Simulation summary

1. hydroxylated β-Ga2O3(010), with 5.8 terminal OH and 5.8 bridging OH per nm², reaction O-H* + SiCl4 → O-SiCl3* + HCl (first ligand exchange), 1.37 nm² cell: r2SCAN+rVV10 product bond length r(Si–O) for the newly formed bond 1.56 Å
2. β-Si3N4(0001) with a mixed termination of 6.0 OH nm⁻² and 6.0 NH nm⁻², etch step (*N)2Si(OH)2 + H2O(g) → (*N)Si(OH)3 + *NH (H2O breaking the Si-N back bond; once the site has reacted with 1 H2O; the site also has a dative bond to *NH2), in-plane cell area of 1.50 nm²: r2SCAN+rVV10 (remark: includes the relief of any strain from the step before; other bonds change too; the surface is metastable, as it has a lower form) r(Si–O) (newly formed bond, product) 1.63 Å, r(N–H) (newly formed bond, product) 1.02 Å